Calculated properties

We ran optB86b-vdW on ordered Ge0.5Si0.5O2 [C2] (C2 ordered phase, 12% dissimilar pairs) (remark: doubtful: it includes the strain energy of another functional's geometry) and found that its energy relative to the C2 order with 75% unlike pairs is -15.55 meV/atom.